When thermal ALD growth of Rh on the Rh(211) surface by alternating (η5-C5H5)Rh(η4-C4H6) and O$_2$ pulses (doses: 10 Pa for 2 s then 100 Pa for 10 s, with 5 s purges) is calculated with a mean-field microkinetic model on r2SCAN+rVV10//rev-vdW-DF2 (worse than guessing on published processes) (remark: this model missed its lab check; every site acts as a step edge in the model; the precursor already loosens a ligand as it lands; the model has no sink for the precursor's carbon, so any that stays limits growth; crowding rests on a rough rule; saturation is unsure, as dense layers rebuild the surface; the slab's lower magnetic state isn't used; no growth of Rh, with solid RhO2 favoured; that may be false, as this functional puts deposition too far uphill), the net Rh gain per ALD cycle at a substrate temperature of 200 °C is 0.00 atoms/nm² and the net Rh gain per ALD cycle at a substrate temperature of 300 °C is 0.00 atoms/nm².